Calculated properties

DFT (PBEsol) predicts that germanium incorporated on the gallium sublattice (Ge(Ga)) in GaP (gallium monophosphide) (site fraction 1/16) has a theoretical largest E_g near the Fermi energy of 1.097 eV and a theoretical E_LUMO − E_HOMO of 0.000 eV. Measurements on undoped GaP (zincblende, F-43m) find a band gap of 2.25 eV (indirect).

DFT (PBEsol) gives BaFe2PbO6 (space group No. 123) a near-Fermi-level density of states (DOS, window half-width ≈ 0.4 eV) of 0.301 states/eV per atom, a DOS spin polarization near E_F of -6.92 % and a max. atomic spin moment m_s of 2.905 Bohr magnetons.

PET-OMat-S (machine-learned potential) gives a Mo2Fe(001) slab (space group No. 69) (film thickness 6.4 Å) a surface energy of 2.97 J/m².

DFT-LDA gives the (110) surface of GeSe2 (space group I-42d) (8.6 Å film) an IP of 6.08 eV.

HSE06@PBE predicts that the (001) surface of CsGaS2-mC16 (space group C2/c) (16.6 Å film) has a theoretical min. direct gap of 3.695 eV.

DFT-LDA gives carbon incorporated on the nitrogen sublattice (C(N)) in La2NP (space group No. 166) (+1% biaxial strain in the (0001) plane (cubic {111}), 1 in 7 substituted) (remark: doubtful: it includes the strain energy of another functional's geometry) a substitution energy E_sub of 3.95 eV.

DFT (PBEsol) predicts that a neutral Se vacancy (site 2 of 2) in a sheet of Ga6Se3Te2S (36-atom cell, from the pure elements) has a formation energy E_f of 2.89 eV.

DFT (PBEsol) gives an Au3CuSn4(100) slab (space group No. 12) (film thickness 10.8 Å) a surface energy of 1.02 J/m².

r2SCAN meta-GGA predicts that the (11-20) surface of TaNbC2 (space group P-6m2) (9.0 Å film) has a near-Fermi-level density of states (DOS, window half-width ≈ 0.2 eV) of 0.482 states/eV per atom.

revPBE predicts that a GaAl2(001) slab (space group No. 139) (film thickness 11.7 Å) (remark: doubtful) has a near-Fermi-level density of states (DOS, window half-width ≈ 0.2 eV) of 0.397 states/eV per atom.

DFT (PBE) predicts that GaBP2 (space group No. 156) has a K_0 of 103 GPa.

DFT (PBEsol) gives manganese incorporated on the chromium sublattice (Mn(Cr)) in Cr3Ga (space group No. 223) (site fraction 1/24) (remark: doubtful) a substitution energy E_sub of -0.06 eV.

rVV10 gives As substituting for Si (site 3 of 5) in Ge3Si5 (space group R3m) (1 in 20) a theoretical E_LUMO − E_HOMO of 0.000 eV.

PET-OMat-S (machine-learned potential) gives Na3LiBr4 (space group P-43m) a formation energy from the elements of -1.64 eV per atom.

DFT (PBE) gives a BeZn2S2Se(010) slab (space group No. 44) (film thickness 5.6 Å) (remark: doubtful: it includes the strain energy of another functional's geometry) a surface energy of 0.60 J/m².

rev-vdW-DF2 predicts that a sheet of Sb2S3 (space group R-3m) (1 layer) has a hole effective mass (harmonic mean over directions) of 0.771 m₀.

DFT (PBEsol) gives In2Ga4ScAlO12 (space group No. 1) a ΔH_mix relative to InGa2AlO6 (Cm) and InGa2ScO6 (Cm) of 1.567 meV/atom.

HSE06 hybrid DFT gives a sheet of ZrSe2 an IP of 6.17 eV.

DFT (PBE) predicts that the (10-10) surface of SnSi5C6 (space group P31m) (9.5 Å film) has an average nearest-neighbor distance of 1.864 angstrom, an extent of the slab's atomic coordinates along the surface normal of 8.405 angstrom and a shortest interatomic contact of 1.766 angstrom.

DFT (PBEsol) predicts that Ge substituting for P (site 2 of 3) in In5AlP4As2 (space group Cm) (1 in 12) (remark: doubtful) has a substitution energy E_sub of 1.45 eV.

DFT (PBEsol) gives F substituting for O (site 2 of 3) in Mg3CdO4 (space group P4/mmm) (under -1% of biaxial strain in the (001) plane, 1 in 16) a substitution energy E_sub of 1.08 eV.

DFT (PBEsol) predicts that the (001) surface of CoCu2 (space group I4/mmm) (5.5 Å film) has a near-Fermi-level density of states (DOS, window half-width ≈ 0.2 eV) of 0.889 states/eV per atom, a DOS spin polarization near E_F of -61.30 % and a max. atomic spin moment m_s of 1.677 Bohr magnetons.

PET-MAD-S 1.6+D3(BJ) (machine-learned potential) gives an isolated sheet of In2TeSe (space group No. 160) (3L) a cleavage energy E_cl of 0.28 J/m².

DFT (PBE) predicts that an alpha-titanium(10-10) slab (space group No. 194) (film thickness 10.2 Å) has an average nearest-neighbor distance of 2.844 angstrom, an extent of the slab's atomic coordinates along the surface normal of 8.299 angstrom and a shortest interatomic contact of 2.835 angstrom.

r2SCAN meta-GGA predicts that a ReRu3(0001) slab (space group No. 194) (film thickness 8.7 Å) has a workfunction of 4.96 eV.

PBE+D3(BJ) predicts that an isolated sheet of SnSSe (space group No. 156) (3L) has an average nearest-neighbor distance of 2.642 angstrom, a vertical height h between the lowest and highest atoms of 14.94 angstrom and a mean layer spacing of 5.929 angstrom.

HSE06 hybrid DFT gives TaNbN2 (space group No. 44) a theoretical min. direct gap of 1.197 eV.

DFT (PBEsol) predicts that gallium incorporated on the aluminum sublattice (Ga(Al)) (site 2 of 2) in NbNiAl2 (space group No. 119) (site fraction 1/18) has a lattice constant a of 3.780 angstrom, a c-axis lattice parameter of 8.061 angstrom, an avg. dopant–NN distance (12 neighbors) of 2.734 angstrom and a change in average atomic volume of -0.073 %.

PET-OMat-S (machine-learned potential) gives InVO3 (space group No. 148) an average volume per atom of 25.4 Å³/atom.

HSE06 hybrid DFT gives ScAlSb2 (space group R3m) a theoretical largest E_g near the Fermi energy of 1.573 eV and a theoretical E_LUMO − E_HOMO of 1.573 eV.

r2SCAN meta-GGA predicts that a MgZnO2(11-20) slab (space group No. 156) (film thickness 8.2 Å) has an IP of 5.83 eV.

DFT (PBEsol) predicts that a neutral C vacancy (site 3 of 4) in GeSi4C4Sn (space group P3m1) (30-atom cell) has a near-Fermi-level density of states (DOS, window half-width ≈ 0.4 eV) of 0.161 states/eV per atom.